r²SCAN predicts that ScPtCd (I4mm) (cell parameters taken from ScPtAu) has an average DOS within approximately ±0.2 eV of the Fermi level of 0.290 states/eV per atom, a ⟨vF⟩ of 5.907 10⁵ m/s, a polarization-averaged intraband plasma energy of 4.045 eV, an ωp (basal plane) of 4.611 eV, a Drude plasma energy ħω_p along the c axis of 2.561 eV and a directionally averaged resistivity–mean free path product of 19.37 10⁻¹⁶ Ω m². LDA gives Ba2N2F (C2/c) an average DOS within approximately ±0.2 eV of the Fermi level of 0.401 states/eV per atom. LDA gives WGe (P213) (-4.5% uniaxial strain along [111]) an average DOS within approximately ±0.2 eV of the Fermi level of 0.620 states/eV per atom. r²SCAN predicts that Mg2ZrN2 (P-3m1) has an average DOS within approximately ±0.2 eV of the Fermi level of 0.230 states/eV per atom.